Simulation summary

| compound | space group | method | formation energy [eV per atom] |
|---|---|---|---|
| Pb16PdZr4Ti11O48 | Fmm2 | r2SCANh | -2.46 |
| CoSc5S4 | I4/m | r²SCAN | -1.67 |
| orthorhombic Ca24PdSn3O32 | Amm2 | r2SCANh | -2.86 |
| orthorhombic LuRuAl | Pnma | r²SCAN | -0.63 |
| orthorhombic MgSn2O5 | Cmcm | r²SCAN | -2.10 |
| hexagonal InGa3Sb3As | P63mc | r2SCAN+rVV10 | -0.21 |
| monoclinic Cu2BeSiTe4 | Pc | r2SCAN+rVV10 | -0.19 |
| trigonal Ba3ZnTa2O9 | P-3m1 | HSE06 | -2.92 |